Relaxed structures from a DFT study of these cases:
- a layer of atomic N on the Co/Si-terminated CoSi(100) surface; 10.3 N atoms/nm²
- subsurface interstitial N under the Co/Si-terminated CoSi(100) surface
- inward diffusion of N at the Co/Si-terminated CoSi(100) surface
- outward diffusion of N at the Co/Si-terminated CoSi(100) surface
- the transition state for diffusion of N into the Co/Si-terminated CoSi(100) surface

They can include metastable forms, forms that only their symmetry keeps from distorting, and reference structures, such as a clean host or a free molecule. Many lattices were held, and may come from another functional. Learned potentials proposed many of the starting structures, and made any amorphous part.

A slab (40 Co, 8 N and 40 Si atoms), relaxed in rev-vdW-DF2 with the first 24 atoms held:
88
Lattice="8.833 0 0 0 8.833 0 0 0 23.3" pbc="T T F"
Co 3.776 1.568 5.5
Co 8.193 1.568 5.5
Co 3.776 5.985 5.5
Co 8.193 5.985 5.5
Si 2.903 3.722 5.555
Si 7.319 3.722 5.555
Si 2.903 8.139 5.555
Si 7.319 8.139 5.555
Si 1.514 1.514 6.374
Si 5.93 1.514 6.374
Co 0.64 3.776 6.428
Co 5.056 3.776 6.428
Si 1.514 5.93 6.374
Si 5.93 5.93 6.374
Co 0.64 8.193 6.428
Co 5.056 8.193 6.428
Co 2.848 2.848 7.708
Co 7.265 2.848 7.708
Co 2.848 7.265 7.708
Co 7.265 7.265 7.708
Si 3.722 0.695 7.763
Si 8.139 0.695 7.763
Si 3.722 5.111 7.763
Si 8.139 5.111 7.763
Co 1.575 0.633 8.635
Co 5.992 0.633 8.635
Si 0.692 2.893 8.569
Si 5.109 2.893 8.569
Co 1.574 5.043 8.628
Co 5.991 5.043 8.628
Si 0.689 7.313 8.566
Si 5.105 7.313 8.566
Co 3.814 1.551 9.925
Co 8.23 1.551 9.925
Co 3.785 5.963 9.905
Co 8.201 5.963 9.905
Si 2.912 3.71 9.974
Si 7.329 3.71 9.974
Si 2.921 8.139 9.956
Si 7.337 8.139 9.956
Si 1.532 1.484 10.814
Si 5.948 1.484 10.814
Si 1.497 5.92 10.768
Si 5.913 5.92 10.768
Co 0.639 3.78 10.855
Co 5.056 3.78 10.855
Co 0.642 8.201 10.854
Co 5.059 8.201 10.854
Co 2.809 7.229 12.025
Co 7.226 7.229 12.025
Co 2.863 2.801 12.07
Co 7.28 2.801 12.07
Si 3.737 0.608 12.287
Si 8.153 0.608 12.287
Si 3.702 5.083 12.277
Si 8.118 5.083 12.277
Si 0.755 2.906 12.979
Si 5.171 2.906 12.979
Co 1.548 5.06 13.041
Co 5.964 5.061 13.041
Si 0.753 7.266 13.029
Si 5.169 7.266 13.029
Co 1.61 0.642 13.165
Co 6.026 0.642 13.165
Co 3.839 1.646 14.293
Co 8.255 1.646 14.293
Co 3.383 6.394 14.28
Co 7.799 6.394 14.28
Co 0.467 8.252 15.035
Co 4.884 8.252 15.035
Co 0.208 3.776 15.057
Co 4.624 3.776 15.057
Si 2.406 4.502 15.154
Si 6.822 4.502 15.154
Si 1.54 1.881 15.357
Si 5.957 1.881 15.357
N 3.002 2.865 15.502
N 7.419 2.865 15.503
Si 2.7 8.464 15.454
Si 7.117 8.465 15.455
Si 0.555 6.219 15.834
Si 4.972 6.219 15.833
N 3.565 7.14 16.193
N 7.981 7.14 16.193
N 1.533 0.494 16.381
N 5.949 0.494 16.381
N 1.289 4.846 16.447
N 5.705 4.846 16.447

A slab (40 Co, 8 N and 40 Si atoms), relaxed in rev-vdW-DF2 with the first 24 atoms held:
88
Lattice="8.833 0 0 0 8.833 0 0 0 23.3" pbc="T T F"
Co 3.776 1.568 5.5
Co 8.193 1.568 5.5
Co 3.776 5.985 5.5
Co 8.193 5.985 5.5
Si 2.903 3.722 5.555
Si 7.319 3.722 5.555
Si 2.903 8.139 5.555
Si 7.319 8.139 5.555
Si 1.514 1.514 6.374
Si 5.93 1.514 6.374
Co 0.64 3.776 6.428
Co 5.056 3.776 6.428
Si 1.514 5.93 6.374
Si 5.93 5.93 6.374
Co 0.64 8.193 6.428
Co 5.056 8.193 6.428
Co 2.848 2.848 7.708
Co 7.265 2.848 7.708
Co 2.848 7.265 7.708
Co 7.265 7.265 7.708
Si 3.722 0.695 7.763
Si 8.139 0.695 7.763
Si 3.722 5.111 7.763
Si 8.139 5.111 7.763
Co 1.575 0.632 8.636
Co 5.991 0.631 8.634
Si 0.688 2.892 8.564
Si 5.105 2.892 8.563
Co 1.575 5.047 8.634
Co 5.991 5.048 8.636
Si 0.688 7.308 8.563
Si 5.104 7.308 8.564
Co 3.778 1.556 9.917
Co 8.192 1.557 9.923
Co 3.776 5.973 9.923
Co 8.194 5.972 9.917
Si 2.9 3.712 9.969
Si 7.316 3.701 9.971
Si 2.9 8.118 9.971
Si 7.317 8.129 9.969
Si 1.51 1.502 10.791
Si 5.936 1.496 10.793
Co 0.643 3.758 10.845
Co 5.05 3.763 10.833
Si 1.519 5.913 10.793
Si 5.926 5.918 10.791
Co 0.633 8.18 10.833
Co 5.059 8.174 10.845
Si 3.704 0.665 12.123
Co 7.271 2.812 12.142
Co 2.801 2.854 12.121
Si 8.121 5.082 12.124
Co 2.855 7.228 12.142
Co 7.218 7.271 12.121
Si 8.148 0.687 12.205
Si 3.732 5.104 12.205
Co 1.61 0.619 13.008
Si 5.111 2.909 12.951
Co 6.026 5.036 13.008
Si 0.694 7.325 12.951
Co 5.979 0.674 13.083
Si 0.706 2.938 13.054
Co 1.562 5.091 13.082
Si 5.122 7.355 13.054
Co 3.735 1.611 14.15
Co 8.151 6.028 14.15
Co 8.367 1.559 14.355
Si 2.826 3.8 14.449
Co 3.951 5.975 14.355
Si 7.24 3.56 14.474
Si 2.823 7.977 14.474
Si 7.243 8.217 14.45
Co 4.923 3.907 15.052
Co 0.506 8.324 15.052
Co 0.474 4.011 15.252
Co 4.89 8.427 15.252
Si 5.45 1.641 15.554
Si 1.034 6.057 15.554
N 0.65 1.103 15.763
N 5.066 5.52 15.763
Si 2.244 1.744 15.877
Si 6.66 6.161 15.878
N 6.416 2.974 15.956
N 2.112 3.44 16.031
N 1.999 7.391 15.956
N 6.528 7.856 16.032
N 3.852 1.073 16.152
N 8.269 5.489 16.152

A slab (40 Co, 8 N and 40 Si atoms), relaxed in rev-vdW-DF2 with the first 24 atoms held:
88
Lattice="8.833 0 0 0 8.833 0 0 0 23.3" pbc="T T F"
Co 3.776 1.568 5.5
Co 8.193 1.568 5.5
Co 3.776 5.985 5.5
Co 8.193 5.985 5.5
Si 2.903 3.722 5.555
Si 7.319 3.722 5.555
Si 2.903 8.139 5.555
Si 7.319 8.139 5.555
Si 1.514 1.514 6.374
Si 5.93 1.514 6.374
Co 0.64 3.776 6.428
Co 5.056 3.776 6.428
Si 1.514 5.93 6.374
Si 5.93 5.93 6.374
Co 0.64 8.193 6.428
Co 5.056 8.193 6.428
Co 2.848 2.848 7.708
Co 7.265 2.848 7.708
Co 2.848 7.265 7.708
Co 7.265 7.265 7.708
Si 3.722 0.695 7.763
Si 8.139 0.695 7.763
Si 3.722 5.111 7.763
Si 8.139 5.111 7.763
Co 1.568 0.632 8.634
Co 5.996 0.632 8.639
Si 0.678 2.891 8.566
Si 5.114 2.894 8.559
Co 1.568 5.048 8.634
Co 5.996 5.049 8.639
Si 0.678 7.307 8.566
Si 5.114 7.31 8.559
Co 3.789 1.559 9.909
Co 8.177 1.555 9.937
Si 2.901 3.705 9.944
Co 3.789 5.976 9.909
Co 8.177 5.972 9.937
Si 2.901 8.121 9.944
Si 7.318 3.71 9.992
Si 7.318 8.127 9.992
Si 1.494 1.497 10.772
Si 5.947 1.508 10.811
Co 5.076 3.766 10.836
Si 1.494 5.914 10.772
Si 5.947 5.924 10.811
Co 5.076 8.182 10.836
Co 0.624 3.751 10.851
Co 0.624 8.167 10.851
Si 3.693 0.669 12.07
Co 2.821 2.841 12.088
Si 3.693 5.086 12.07
Co 2.821 7.257 12.088
Si 8.144 0.683 12.235
Co 7.256 2.833 12.184
Si 8.144 5.099 12.235
Co 7.256 7.25 12.184
Co 1.562 0.632 12.96
Si 0.682 2.882 13.026
Si 5.128 2.956 12.998
Co 1.562 5.049 12.96
Si 0.682 7.298 13.026
Si 5.128 7.372 12.998
Co 6.048 0.647 13.185
Co 6.048 5.064 13.185
Co 3.787 1.547 14.097
Co 3.786 5.964 14.097
Si 2.831 3.701 14.298
Si 2.831 8.118 14.298
Co 8.363 1.524 14.426
Co 8.363 5.941 14.426
Si 7.324 3.662 14.553
Si 7.324 8.079 14.553
Co 0.571 3.887 15.179
Co 0.571 8.303 15.178
Co 4.861 4.012 15.301
Co 4.861 8.429 15.301
Si 5.675 1.605 15.355
Si 5.675 6.021 15.355
N 0.729 1.135 15.763
N 0.729 5.552 15.763
Si 2.377 1.706 15.868
N 6.378 3.046 15.922
Si 2.377 6.123 15.868
N 6.378 7.462 15.922
N 2.265 3.413 15.964
N 2.265 7.83 15.964
N 4.072 1.189 16.066
N 4.072 5.606 16.066

A slab (40 Co, 8 N and 40 Si atoms), relaxed in rev-vdW-DF2 with the first 24 atoms held:
88
Lattice="8.833 0 0 0 8.833 0 0 0 23.3" pbc="T T F"
Co 3.776 1.568 5.5
Co 8.193 1.568 5.5
Co 3.776 5.985 5.5
Co 8.193 5.985 5.5
Si 2.903 3.722 5.555
Si 7.319 3.722 5.555
Si 2.903 8.139 5.555
Si 7.319 8.139 5.555
Si 1.514 1.514 6.374
Si 5.93 1.514 6.374
Co 0.64 3.776 6.428
Co 5.056 3.776 6.428
Si 1.514 5.93 6.374
Si 5.93 5.93 6.374
Co 0.64 8.193 6.428
Co 5.056 8.193 6.428
Co 2.848 2.848 7.708
Co 7.265 2.848 7.708
Co 2.848 7.265 7.708
Co 7.265 7.265 7.708
Si 3.722 0.695 7.763
Si 8.139 0.695 7.763
Si 3.722 5.111 7.763
Si 8.139 5.111 7.763
Co 1.583 0.634 8.622
Co 5.992 0.622 8.633
Si 0.683 2.898 8.563
Si 5.112 2.903 8.568
Co 1.577 5.042 8.62
Co 5.99 5.056 8.647
Si 0.684 7.302 8.556
Si 5.108 7.305 8.576
Co 8.191 1.549 9.9
Co 3.788 1.568 9.9
Co 3.792 5.968 9.937
Co 8.199 5.964 9.933
Si 2.911 3.725 9.978
Si 7.324 3.722 9.972
Si 2.915 8.116 9.971
Si 7.308 8.11 9.99
Si 1.495 1.527 10.737
Si 5.926 1.479 10.784
Si 1.544 5.884 10.767
Co 0.648 8.169 10.769
Co 0.629 3.79 10.855
Co 5.047 3.789 10.853
Si 5.934 5.922 10.854
Co 5.065 8.137 10.875
Si 3.722 0.694 12.102
Co 2.788 2.846 12.1
Co 7.223 2.815 12.062
Co 2.861 7.224 12.127
Si 8.126 0.649 12.233
Co 7.303 7.241 12.157
Si 3.726 5.095 12.303
Si 8.084 5.013 12.353
Si 0.729 7.104 12.793
Co 1.548 0.723 12.873
Co 5.963 0.639 12.992
Si 0.635 2.895 13.011
Si 5.127 2.909 12.983
Co 1.571 4.996 13.089
Co 5.931 5.056 13.098
Si 5.257 7.278 13.237
Co 3.693 1.606 14.156
Si 2.912 8.282 14.247
Co 7.979 1.785 14.286
Co 8.71 8.347 14.278
Co 8.194 6.001 14.489
Co 3.628 6.086 14.468
Si 2.626 3.562 14.728
Co 4.774 3.666 15.146
Si 5.735 1.551 15.158
Co 0.392 3.852 15.184
Co 4.948 8.376 15.23
Si 6.846 4.57 15.318
N 6.88 2.845 15.417
N 1.589 8.268 15.506
Si 0.907 1.078 15.606
Si 7.154 7.885 15.744
Si 1.789 6.545 15.828
N 8.101 0.563 15.939
N 1.683 2.569 15.921
N 0.434 5.519 15.916
N 5.574 4.772 16.461
Si 4.834 6.282 16.512
N 3.181 6.222 16.664
N 5.837 7.627 16.803

A slab (40 Co, 8 N and 40 Si atoms), relaxed in rev-vdW-DF2 with the first 24 atoms held:
88
Lattice="8.833 0 0 0 8.833 0 0 0 23.3" pbc="T T F"
Co 3.776 1.568 5.5
Co 8.193 1.568 5.5
Co 3.776 5.985 5.5
Co 8.193 5.985 5.5
Si 2.903 3.722 5.555
Si 7.319 3.722 5.555
Si 2.903 8.139 5.555
Si 7.319 8.139 5.555
Si 1.514 1.514 6.374
Si 5.93 1.514 6.374
Co 0.64 3.776 6.428
Co 5.056 3.776 6.428
Si 1.514 5.93 6.374
Si 5.93 5.93 6.374
Co 0.64 8.193 6.428
Co 5.056 8.193 6.428
Co 2.848 2.848 7.708
Co 7.265 2.848 7.708
Co 2.848 7.265 7.708
Co 7.265 7.265 7.708
Si 3.722 0.695 7.763
Si 8.139 0.695 7.763
Si 3.722 5.111 7.763
Si 8.139 5.111 7.763
Co 1.575 0.634 8.622
Co 5.988 0.625 8.646
Si 0.68 2.884 8.56
Si 5.108 2.893 8.566
Co 1.579 5.048 8.62
Co 5.994 5.054 8.639
Si 0.684 7.31 8.558
Si 5.111 7.313 8.571
Co 8.177 1.541 9.933
Co 3.787 1.55 9.924
Co 3.797 5.983 9.918
Co 8.178 5.98 9.917
Si 2.913 3.708 9.958
Si 7.306 3.699 9.971
Si 2.914 8.133 9.962
Si 7.306 8.126 9.999
Si 1.516 5.911 10.749
Si 1.505 1.501 10.766
Si 5.915 1.494 10.825
Co 0.634 3.759 10.788
Co 5.06 3.775 10.838
Si 5.941 5.934 10.816
Co 0.636 8.178 10.806
Co 5.063 8.186 10.907
Co 2.886 2.824 12.107
Co 7.176 2.835 12.117
Co 2.801 7.254 12.099
Si 8.076 0.616 12.25
Si 3.701 0.673 12.181
Si 3.739 5.108 12.169
Si 8.124 5.07 12.166
Co 7.271 7.257 12.18
Si 0.769 2.925 12.901
Co 1.603 5.014 12.926
Si 0.681 7.204 12.906
Co 1.528 0.634 12.975
Si 5.064 2.968 13.062
Co 5.986 5.065 13.072
Si 5.143 7.244 13.096
Co 5.908 0.669 13.273
Co 8.251 1.799 14.123
Co 3.797 1.483 14.331
Co 3.579 6.018 14.261
Si 2.734 8.124 14.35
Co 8.393 5.801 14.387
Si 2.901 3.686 14.549
Si 7.275 3.852 14.545
Co 8.515 8.296 14.601
Co 0.695 3.817 15.105
Co 4.828 8.104 15.143
N 5.389 0.95 15.174
Co 4.926 4.134 15.321
Si 6.913 7.011 15.382
Si 1.149 1.14 15.472
N 2.174 2.505 15.723
N 0.738 5.476 15.71
N 1.496 8.223 15.726
Si 6.75 1.792 15.791
N 8.267 0.995 15.935
N 6.438 3.441 16.098
Si 1.958 6.575 16.224
Si 4.387 6.042 16.441
N 5.766 7.062 16.612
N 3.042 6.257 17.445

A slab (40 Co, 8 N and 40 Si atoms), relaxed in rev-vdW-DF2 with the first 24 atoms held:
88
Lattice="8.833 0 0 0 8.833 0 0 0 23.3" pbc="T T F"
Co 3.776 1.568 5.5
Co 8.193 1.568 5.5
Co 3.776 5.985 5.5
Co 8.193 5.985 5.5
Si 2.903 3.722 5.555
Si 7.319 3.722 5.555
Si 2.903 8.139 5.555
Si 7.319 8.139 5.555
Si 1.514 1.514 6.374
Si 5.93 1.514 6.374
Co 0.64 3.776 6.428
Co 5.056 3.776 6.428
Si 1.514 5.93 6.374
Si 5.93 5.93 6.374
Co 0.64 8.193 6.428
Co 5.056 8.193 6.428
Co 2.848 2.848 7.708
Co 7.265 2.848 7.708
Co 2.848 7.265 7.708
Co 7.265 7.265 7.708
Si 3.722 0.695 7.763
Si 8.139 0.695 7.763
Si 3.722 5.111 7.763
Si 8.139 5.111 7.763
Co 1.573 0.636 8.638
Co 5.995 0.628 8.631
Si 0.685 2.896 8.569
Si 5.108 2.889 8.563
Co 5.995 5.045 8.631
Co 1.573 5.052 8.638
Si 0.685 7.313 8.569
Si 5.108 7.306 8.563
Co 3.775 1.558 9.916
Co 8.196 1.553 9.924
Co 3.774 5.974 9.916
Co 8.196 5.97 9.924
Si 2.894 3.708 9.965
Si 7.327 3.708 9.979
Si 2.894 8.124 9.965
Si 7.327 8.124 9.979
Si 1.504 1.514 10.796
Si 5.943 1.483 10.787
Co 5.055 3.746 10.818
Si 1.504 5.931 10.796
Si 5.943 5.899 10.787
Co 5.055 8.162 10.818
Co 0.64 3.771 10.853
Co 0.64 8.188 10.853
Si 3.709 0.682 12.125
Co 7.281 2.81 12.124
Co 2.817 2.864 12.13
Si 3.709 5.098 12.125
Co 7.281 7.227 12.124
Co 2.817 7.281 12.13
Si 8.141 0.679 12.236
Si 8.141 5.095 12.236
Si 5.156 2.849 12.941
Si 5.156 7.265 12.941
Co 6.001 0.571 13.04
Co 1.545 0.676 13.02
Co 6.001 4.988 13.039
Co 1.545 5.093 13.02
Si 0.701 2.933 13.051
Si 0.701 7.349 13.051
Co 3.801 1.579 14.192
Co 3.801 5.996 14.192
Co 8.277 1.646 14.406
Si 2.942 3.874 14.413
Co 8.277 6.063 14.406
Si 2.942 8.29 14.413
Si 7.233 3.682 14.524
Si 7.233 8.099 14.525
Co 5.063 3.51 15.164
Co 0.465 4.06 15.157
Co 5.063 7.926 15.164
Co 0.465 8.477 15.157
N 6.748 2.352 15.64
N 6.748 6.768 15.64
Si 5.517 1.146 15.723
Si 5.517 5.562 15.723
N 0.686 1.274 15.764
N 0.686 5.69 15.764
Si 2.335 1.941 15.913
N 2.091 3.65 15.939
Si 2.334 6.357 15.913
N 2.091 8.066 15.938
N 4.106 2.043 16.215
N 4.106 6.459 16.215

A slab (40 Co, 8 N and 40 Si atoms), relaxed in rev-vdW-DF2 with the first 24 atoms held:
88
Lattice="8.833 0 0 0 8.833 0 0 0 23.3" pbc="T T F"
Co 3.776 1.568 5.5
Co 8.193 1.568 5.5
Co 3.776 5.985 5.5
Co 8.193 5.985 5.5
Si 2.903 3.722 5.555
Si 7.319 3.722 5.555
Si 2.903 8.139 5.555
Si 7.319 8.139 5.555
Si 1.514 1.514 6.374
Si 5.93 1.514 6.374
Co 0.64 3.776 6.428
Co 5.056 3.776 6.428
Si 1.514 5.93 6.374
Si 5.93 5.93 6.374
Co 0.64 8.193 6.428
Co 5.056 8.193 6.428
Co 2.848 2.848 7.708
Co 7.265 2.848 7.708
Co 2.848 7.265 7.708
Co 7.265 7.265 7.708
Si 3.722 0.695 7.763
Si 8.139 0.695 7.763
Si 3.722 5.111 7.763
Si 8.139 5.111 7.763
Co 1.574 0.627 8.634
Co 5.993 0.627 8.632
Si 0.687 2.893 8.562
Si 5.108 2.895 8.564
Co 1.573 5.05 8.635
Co 5.993 5.051 8.638
Si 0.683 7.308 8.568
Si 5.11 7.307 8.566
Co 8.198 1.549 9.911
Co 3.78 1.556 9.913
Co 3.784 5.974 9.92
Co 8.192 5.973 9.932
Si 2.904 3.709 9.964
Si 7.328 3.713 9.965
Si 2.9 8.12 9.967
Si 7.321 8.124 9.99
Si 1.495 1.498 10.782
Si 5.936 1.5 10.779
Co 0.638 3.765 10.836
Co 5.069 3.772 10.841
Si 1.503 5.915 10.79
Si 5.948 5.921 10.81
Co 5.064 8.173 10.84
Co 0.634 8.18 10.853
Si 3.707 0.68 12.125
Co 2.79 2.828 12.1
Co 7.271 2.82 12.074
Si 3.722 5.091 12.134
Co 2.817 7.249 12.125
Si 8.144 0.682 12.241
Si 8.133 5.055 12.24
Co 7.264 7.247 12.165
Co 1.542 0.656 13.025
Co 6.018 0.669 13.026
Si 0.609 2.87 13.013
Si 5.184 2.897 12.991
Co 1.579 5.043 13.012
Si 0.702 7.316 13.013
Si 5.141 7.334 12.997
Co 6.012 5.061 13.091
Co 3.737 1.552 14.187
Co 3.826 5.964 14.198
Si 2.879 3.723 14.341
Co 8.323 5.994 14.334
Si 2.872 8.184 14.404
Co 8.14 1.545 14.469
Si 7.225 8.035 14.635
Co 4.95 3.843 15.027
Co 4.958 8.365 15.047
Co 0.472 3.872 15.084
N 6.561 5.034 15.083
Si 5.763 1.553 15.226
Co 0.484 8.326 15.158
Si 2.052 1.751 15.637
Si 7.289 3.499 15.626
N 0.687 5.537 15.656
N 0.453 1.107 15.84
Si 5.504 6.203 15.829
N 2.089 3.441 15.937
Si 2.333 6.117 15.889
N 2.14 7.83 15.981
N 3.98 5.522 16.226
N 6.343 7.639 16.156
N 5.959 2.77 16.442

A slab (40 Co, 8 N and 40 Si atoms), relaxed in rev-vdW-DF2 with the first 24 atoms held:
88
Lattice="8.833 0 0 0 8.833 0 0 0 23.3" pbc="T T F"
Co 3.776 1.568 5.5
Co 8.193 1.568 5.5
Co 3.776 5.985 5.5
Co 8.193 5.985 5.5
Si 2.903 3.722 5.555
Si 7.319 3.722 5.555
Si 2.903 8.139 5.555
Si 7.319 8.139 5.555
Si 1.514 1.514 6.374
Si 5.93 1.514 6.374
Co 0.64 3.776 6.428
Co 5.056 3.776 6.428
Si 1.514 5.93 6.374
Si 5.93 5.93 6.374
Co 0.64 8.193 6.428
Co 5.056 8.193 6.428
Co 2.848 2.848 7.708
Co 7.265 2.848 7.708
Co 2.848 7.265 7.708
Co 7.265 7.265 7.708
Si 3.722 0.695 7.763
Si 8.139 0.695 7.763
Si 3.722 5.111 7.763
Si 8.139 5.111 7.763
Co 1.57 0.63 8.627
Co 5.997 0.629 8.635
Si 0.682 2.898 8.571
Si 5.116 2.897 8.563
Co 1.571 5.05 8.634
Co 5.998 5.047 8.637
Si 0.683 7.308 8.567
Si 5.107 7.306 8.566
Co 3.793 1.554 9.89
Co 8.176 1.559 9.926
Co 3.792 5.968 9.925
Co 8.192 5.973 9.928
Si 2.912 3.721 9.955
Si 7.33 3.717 10.001
Si 2.901 8.122 9.961
Si 7.307 8.118 9.977
Si 1.504 1.509 10.752
Si 5.94 1.513 10.801
Co 5.073 3.758 10.826
Si 1.505 5.917 10.781
Si 5.937 5.904 10.809
Co 0.626 8.175 10.841
Co 5.048 8.167 10.833
Co 0.64 3.762 10.867
Co 2.859 2.825 12.035
Si 3.725 0.696 12.135
Co 2.836 7.242 12.1
Co 7.271 7.223 12.138
Si 8.11 0.666 12.175
Co 7.281 2.871 12.185
Si 3.737 5.069 12.229
Si 8.174 5.115 12.26
Co 1.569 0.651 12.938
Co 5.963 0.579 13.025
Si 5.092 2.9 12.985
Co 1.589 5.183 13.02
Si 0.688 7.311 13.036
Si 5.113 7.252 12.978
Si 0.762 2.794 13.052
Co 6.006 5.05 13.062
Co 3.77 1.539 14.3
Co 8.066 1.58 14.276
N 1.537 3.826 14.291
Co 3.704 6.082 14.327
Si 7.205 7.965 14.43
Si 2.882 8.283 14.357
Si 7.404 3.835 14.577
Co 8.45 5.962 14.616
Co 0.405 8.439 15.034
Co 5.13 3.699 15.14
Si 2.998 3.52 15.214
Co 5.015 8.083 15.209
Si 5.718 1.335 15.282
N 0.384 1.28 15.615
N 6.702 2.673 15.742
Co 0.57 3.983 15.838
Si 5.485 5.719 15.818
N 6.714 6.916 15.756
Si 2.068 1.384 15.978
N 0.81 5.735 16.121
Si 2.316 6.633 16.081
N 2.046 8.358 16.08
N 4.082 6.649 16.314
N 2.139 3.017 16.66

A slab (40 Co, 8 N and 40 Si atoms), relaxed in rev-vdW-DF2 with the first 24 atoms held:
88
Lattice="8.833 0 0 0 8.833 0 0 0 23.3" pbc="T T F"
Co 3.776 1.568 5.5
Co 8.193 1.568 5.5
Co 3.776 5.985 5.5
Co 8.193 5.985 5.5
Si 2.903 3.722 5.555
Si 7.319 3.722 5.555
Si 2.903 8.139 5.555
Si 7.319 8.139 5.555
Si 1.514 1.514 6.374
Si 5.93 1.514 6.374
Co 0.64 3.776 6.428
Co 5.056 3.776 6.428
Si 1.514 5.93 6.374
Si 5.93 5.93 6.374
Co 0.64 8.193 6.428
Co 5.056 8.193 6.428
Co 2.848 2.848 7.708
Co 7.265 2.848 7.708
Co 2.848 7.265 7.708
Co 7.265 7.265 7.708
Si 3.722 0.695 7.763
Si 8.139 0.695 7.763
Si 3.722 5.111 7.763
Si 8.139 5.111 7.763
Co 1.574 0.627 8.635
Co 5.99 0.627 8.637
Si 0.69 2.896 8.564
Si 5.106 2.895 8.562
Co 1.574 5.053 8.636
Co 5.994 5.055 8.634
Si 0.685 7.306 8.566
Si 5.106 7.305 8.565
Co 3.767 1.556 9.908
Co 8.192 1.554 9.912
Co 3.782 5.975 9.927
Co 8.199 5.972 9.934
Si 2.909 3.721 9.958
Si 7.322 3.715 9.964
Si 2.902 8.117 9.968
Si 7.314 8.115 9.981
Si 1.492 1.506 10.782
Si 5.92 1.499 10.779
Co 0.636 3.773 10.844
Co 5.06 3.78 10.81
Si 1.521 5.907 10.807
Si 5.938 5.915 10.811
Co 0.649 8.161 10.846
Co 5.052 8.153 10.852
Si 8.115 0.629 12.146
Si 3.711 0.705 12.119
Co 7.238 2.825 12.097
Co 2.843 2.852 12.09
Co 2.839 7.257 12.138
Si 3.74 5.109 12.217
Si 8.142 5.105 12.223
Co 7.242 7.24 12.16
Co 5.961 0.631 12.972
Co 1.528 0.69 13.027
Si 0.769 2.904 12.989
Si 5.146 2.975 12.962
Si 0.748 7.307 13.028
Co 1.605 5.002 13.051
Co 6.002 5.138 13.064
Si 5.106 7.302 13.05
N 8.112 2.839 13.875
Co 3.812 1.627 14.181
Co 8.316 6.019 14.308
Si 2.939 8.28 14.324
Co 8.011 1.065 14.415
Co 3.676 6.041 14.362
Si 2.897 3.768 14.592
Si 7.134 7.832 14.662
Co 5.102 3.893 15.054
Si 7.518 3.978 15.069
Si 5.855 1.576 15.214
Co 4.985 8.39 15.164
Co 0.517 8.093 15.302
N 0.364 1.015 15.668
Si 2.038 1.509 15.662
Co 0.769 4.592 15.722
Si 5.303 5.926 15.933
N 6.43 2.993 16.044
N 1.949 3.217 16.005
N 0.72 6.338 16.009
N 6.281 7.312 16.115
N 2.368 8.507 16.112
Si 2.393 6.77 16.247
N 3.75 5.918 16.659

A slab (40 Co, 8 N and 40 Si atoms), relaxed in rev-vdW-DF2 with the first 24 atoms held:
88
Lattice="8.833 0 0 0 8.833 0 0 0 23.3" pbc="T T F"
Co 3.776 1.568 5.5
Co 8.193 1.568 5.5
Co 3.776 5.985 5.5
Co 8.193 5.985 5.5
Si 2.903 3.722 5.555
Si 7.319 3.722 5.555
Si 2.903 8.139 5.555
Si 7.319 8.139 5.555
Si 1.514 1.514 6.374
Si 5.93 1.514 6.374
Co 0.64 3.776 6.428
Co 5.056 3.776 6.428
Si 1.514 5.93 6.374
Si 5.93 5.93 6.374
Co 0.64 8.193 6.428
Co 5.056 8.193 6.428
Co 2.848 2.848 7.708
Co 7.265 2.848 7.708
Co 2.848 7.265 7.708
Co 7.265 7.265 7.708
Si 3.722 0.695 7.763
Si 8.139 0.695 7.763
Si 3.722 5.111 7.763
Si 8.139 5.111 7.763
Co 1.575 0.628 8.637
Co 5.991 0.631 8.636
Si 0.689 2.892 8.568
Si 5.107 2.89 8.56
Co 1.579 5.05 8.634
Co 5.99 5.053 8.631
Si 0.689 7.313 8.562
Si 5.104 7.313 8.573
Co 3.789 1.541 9.917
Co 8.197 1.557 9.924
Co 3.773 5.978 9.929
Co 8.203 5.969 9.906
Si 2.905 3.699 9.955
Si 7.321 3.705 9.966
Si 2.912 8.13 9.989
Si 7.316 8.127 9.97
Si 1.497 1.492 10.8
Si 5.919 1.487 10.809
Co 5.065 3.756 10.814
Si 1.512 5.936 10.785
Si 5.92 5.92 10.793
Co 0.63 8.194 10.839
Co 0.653 3.771 10.852
Co 5.067 8.165 10.874
Co 2.834 2.808 12.063
Co 7.192 2.841 12.103
Si 3.713 5.054 12.142
Si 8.118 5.068 12.147
Co 7.267 7.225 12.087
Co 2.787 7.278 12.146
Si 3.711 0.646 12.205
Si 8.105 0.647 12.231
Si 0.784 2.919 13.036
Si 4.999 2.92 13.015
Co 5.982 5.021 13.027
Co 1.569 5.058 13.03
Si 0.648 7.284 12.988
Co 1.544 0.644 13.067
Co 5.981 0.664 13.051
Si 5.292 7.315 13.157
Co 3.784 6.009 14.137
Co 8.144 1.737 14.208
Co 3.748 1.473 14.309
Co 8.228 5.853 14.26
Si 7.222 3.761 14.529
Si 2.949 8.162 14.585
N 2.068 5.209 14.832
Co 8.742 8.271 14.937
Co 0.541 3.947 15.126
Si 5.874 1.399 15.232
Co 4.929 4.002 15.165
Co 5.111 8.154 15.269
Si 1.793 1.661 15.464
N 0.173 1.024 15.579
N 1.654 7.91 15.746
N 6.254 2.983 15.869
Si 7.409 6.813 16.044
Si 2.978 4.152 16.069
Si 1.567 6.271 16.19
N 8.746 5.672 16.287
Si 4.51 6.034 16.287
N 1.744 3.042 16.449
N 5.867 6.965 16.731
N 2.973 5.652 17.123
